First-principles data

Formula; Symmetry; System; Functional; Remark; m_e* [m_0]
NaLi2CuTiSe4; P-42m; -; GGA-PBE; -; 1.21
GaAlS3; R-3; -; PBE+D3(BJ); -; 0.13
GeSi5C6; P3m1; -; GFN1-xTB (tight binding); -; 0.69
MgCdSn2O6; R3; +1% biaxial strain in the (0001) plane; GGA-PBE; -; 0.21
WMo4S10; Cm; +3% biaxial strain in the (100) plane; PBE+D3(BJ); doubtful; 0.61
Ga3In2P5; R3m; -; GGA-PBE; -; 0.07
ZrGeO4; Cmmm; -; DFT-LDA; -; 0.34
beta-quartz GeO2; P6222; -; GGA-PBEsol; -; 0.38
W2Mo2Se7Te; P3m1; +1% biaxial strain in the (0001) plane; PBE+D3(BJ); -; 0.56
Li6SbBi; R-3m; +1% biaxial strain in the (0001) plane; SCAN; -; 0.33
AlNbO4; P21; -; GGA-PBEsol; doubtful; 2.52
Sn2HfS6; P-3m1; -; PBE+D3(BJ); -; 0.52
GeP; -; sheet, -1% biaxial strain in its plane; r²SCAN; -; 0.27
Zn3Al2SnO8; Cm; on the lattice of Cd3Al2SnO8; r2SCAN+D3(BJ); -; 0.26
SnSi6C7; R3m; +3% uniaxial strain along [11-20]; GFN1-xTB (tight binding); -; 0.66
BaSrHfTiO6; Pmm2; -; GGA-PBE; -; 0.70
GeSn3O8; P2/m; -; GGA-PBEsol; -; 0.19
HfZrTi2O8; C222; -2% biaxial strain in the (100) plane; GLLB-SC; doubtful; 1.01
InGaAl2O6; R3; +2.4% biaxial strain in the (0001) plane; WC; -; 0.26
K3LaCl6; Fm-3m; -; vdW-DF-cx; -; 0.50
Sc2GaIn3N6; Cm; -1% biaxial strain in the (100) plane; GGA-PBEsol; -; 0.19
Li2TeO3; Cc; -; mBJ; -; 1.40
TiWO5; Pmc2_1; -; r²SCAN; doubtful; 1.51
Cd3Zn2S3Se2; Cm; +2.25% shear strain between [001] and [010]; GGA-PBEsol; -; 0.10